Task: estimate the LDA result for RuNiAl2 (space group P4/mmm).
Answer: formation enthalpy -0.7 eV atom⁻¹